Calculated properties

Within r²SCAN+rVV10, the reaction HfCl4 → HfCl3* + Cl* at a full inhibitor layer of aniline (bound by aniline → C6H6N* + H*; 2.7 per nm²), less one molecule per cell, on bare NiSi(010), in the setting Pnma, whose b is the shortest axis (1.13 nm² cell) (remark: other bonds change too; the slab has a lower form) is found to have a reacting Hf-Cl distance at the transition state of 3.11 Å, a reacting Hf-Si distance at the transition state of 2.71 Å and a reacting Cl-Si distance at the transition state of 2.17 Å.
breakdown of Ti(HBr)NBr<sub>3</sub> already adsorbed on N/Ti-terminated TiN(100) into TiNBr<sub>3</sub>* and HBr* was studied in harmonic transition-state theory on optB88-vdW//rev-vdW-DF2 (remark: the same calculation in rev-vdW-DF2 missed its lab check on barriers; freeing the products takes more than this barrier; only an estimate, as no saddle converged; a reactant or product has no intact minimum), where its log10 of the forward rate constant in s⁻¹ (200 °C) equals 10.4, its log10 of the forward rate constant in s⁻¹ (300 °C) equals 10.7 and its log10 of the forward rate constant in s⁻¹ (400 °C) equals 10.9.
H interstitial in 2:1:3 (In:Ga:Zn) amorphous In-Ga-Zn oxide (q = -1, d(H–Ga) = 1.55 Å, d(H–Zn) = 1.89 Å, d<sub>min</sub>(H···O) = 2.47 Å) was studied in r2SCAN meta-GGA (remark: a learned potential made the glass; this method's wavenumbers just missed their lab check), where its highest harmonic wavenumber of H equals 1976 cm-1 and its Bader charge of H equals -0.39 e.
the reaction Rh(acac)(CO)2* → Rh(acac)(CO)* + CO* on Rh(111) precovered with 5.1 H per nm² (1.57 nm² cell, acac: acetylacetonate) was studied in rev-vdW-DF2 (remark: this method missed its lab check on clean surfaces' barriers), where its activation barrier from the adsorbed reactant equals 0.29 eV, its energy of the transition state relative to the gas-phase reactant equals -2.88 eV and its energy of the transition state less that on the clean surface, both relative to the gas equals 0.15 eV.